Simulation summary

| formula | symmetry | system | functional | remark | result |
|---|---|---|---|---|---|
| N1 S1 Zr4 | I4_1md, No. 109 | (110)-oriented surface, t_film = 8.4 Å | DFT-PBEsol | - | density of electronic states g(E) within roughly 0.2 eV on either side of the Fermi level 0.981 states/eV per atom |
| BaIrP | Cmce | (001) surface, 11.5 Å film | DFT (r2SCAN) | - | density of electronic states g(E) within roughly 0.2 eV on either side of the Fermi level 0.789 states/eV per atom |
| Mg4Bi2N | I4/mmm | - | DFT (r2SCAN) | - | density of electronic states g(E) within roughly 0.2 eV on either side of the Fermi level 0.341 states/eV per atom |
| Ta5Nb2Ni6 intermetallic | - | film with its surfaces parallel to the (10-11) planes, thickness: approx. 8 Å, indexing: ordered cell, substitution: V for outermost Nb | HISS | - | density of electronic states g(E) within roughly 0.2 eV on either side of the Fermi level 0.661 states/eV per atom |
| TiAl2 intermetallic | P6_3/mmc, No. 194 | (10-10)-oriented surface, t_film = 4.4 Å | DFT-PBEsol | - | density of electronic states g(E) within roughly 0.2 eV on either side of the Fermi level 1.008 states/eV per atom |
| Rb4PtAs2 | R-3m | (11-20) surface, 8.7 Å film | hybrid DFT (HSE06) | - | density of electronic states g(E) within roughly 0.2 eV on either side of the Fermi level 0.624 states/eV per atom |
| Ag7Al | I4/mmm | (100) surface, 6.1 Å film | hybrid DFT (HSE06) | - | density of electronic states g(E) within roughly 0.2 eV on either side of the Fermi level 0.263 states/eV per atom |
| FePdP | P4/nmm | (100) surface, 10.8 Å film | DFT (LDA) | - | density of electronic states g(E) within roughly 0.2 eV on either side of the Fermi level 0.882 states/eV per atom; spin polarization near EF -26.14 %; largest on-site spin moment 1.968 μ_B |
| Ti3In intermetallic | I4/mmm, No. 139 | (100)-oriented surface, t_film = 4.0 Å | vdW-DF3-opt2 | - | density of electronic states g(E) within roughly 0.2 eV on either side of the Fermi level 1.493 states/eV per atom |
| La2Zn3Al6 | P-62m | (10-10) surface, 13.4 Å film | r2SCAN+SOC | - | density of electronic states g(E) within roughly 0.2 eV on either side of the Fermi level 0.481 states/eV per atom |
| TiGe (titanium germanide) | Cmcm, No. 63 | (001)-oriented surface, t_film = 16.5 Å | r2SCAN+SOC | - | density of electronic states g(E) within roughly 0.2 eV on either side of the Fermi level 0.506 states/eV per atom |
| WRu3 | I4/mmm | (100) surface, 5.7 Å film | DFT-PBEsol | - | density of electronic states g(E) within roughly 0.2 eV on either side of the Fermi level 1.214 states/eV per atom |
| Sc4FeGa3 | P4/mmm | - | r2SCAN+rVV10 | - | density of electronic states g(E) within roughly 0.2 eV on either side of the Fermi level 0.316 states/eV per atom |
| Ba1 Ge1 Ir1 O6 | P312, No. 149 | (11-20)-oriented surface, t_film = 10.2 Å | DFT-PBEsol | not the ground state; doubtful: the cell isn't fully relaxed | density of electronic states g(E) within roughly 0.2 eV on either side of the Fermi level 0.297 states/eV per atom; spin polarization near EF -72.61 %; largest on-site spin moment 1.057 μ_B |
| AuAl8 | I4/mmm | (110) surface, 12.0 Å film | DFT-PBEsol | doubtful | density of electronic states g(E) within roughly 0.2 eV on either side of the Fermi level 0.381 states/eV per atom |
| CrTiHfN3 (chromium titanium hafnium nitride) | P3m1, No. 156 | (11-20)-oriented surface, t_film = 9.2 Å | hybrid DFT (HSE06) | not the ground state; doubtful: the cells may be in different spin or electronic states, so their differences needn't come from the stated change | density of electronic states g(E) within roughly 0.2 eV on either side of the Fermi level 0.157 states/eV per atom; spin polarization near EF -40.65 % |
| Mn3Ni intermetallic | P6_3/mmc, No. 194 | - | DFT (LDA) | - | density of electronic states g(E) within roughly 0.2 eV on either side of the Fermi level 0.648 states/eV per atom |
| As2 Sb1 Sn4 | I-42m, No. 121 | (101)-oriented surface, t_film = 10.5 Å | DFT (LDA) | - | density of electronic states g(E) within roughly 0.2 eV on either side of the Fermi level 0.587 states/eV per atom |
| Ti2Pd3 intermetallic | Cmcm, No. 63 | (110)-oriented surface, t_film = 4.4 Å | DFT-PBEsol | - | density of electronic states g(E) within roughly 0.2 eV on either side of the Fermi level 1.105 states/eV per atom |
| CaMg3 | P63/mmc | (10-11) surface, 3.9 Å film | hybrid DFT (HSE06) | doubtful | density of electronic states g(E) within roughly 0.2 eV on either side of the Fermi level 0.522 states/eV per atom |
| mu-phase Ta7Ni6 | - | (10-11)-oriented surface, t_film = 12.5 Å | DFT (r2SCAN) | - | density of electronic states g(E) within roughly 0.2 eV on either side of the Fermi level 1.008 states/eV per atom |
| ordered Mg0.5Zn0.5Ag | Fm-3m, No. 225 | - | WC | - | density of electronic states g(E) within roughly 0.2 eV on either side of the Fermi level 0.261 states/eV per atom; average vF 13.45 10⁵ m/s |
| MgScIr2Ga2 intermetallic | P-3m1, No. 164 | (11-20)-oriented surface, t_film = 6.5 Å | optB88-vdW | - | density of electronic states g(E) within roughly 0.2 eV on either side of the Fermi level 0.464 states/eV per atom |
| IrCo intermetallic | P-6m2, No. 187 | (11-20)-oriented surface, t_film = 4.0 Å | r2SCAN+rVV10 | doubtful: the cell isn't fully relaxed | density of electronic states g(E) within roughly 0.2 eV on either side of the Fermi level 1.031 states/eV per atom; spin polarization near EF -22.44 %; largest on-site spin moment 2.264 μ_B |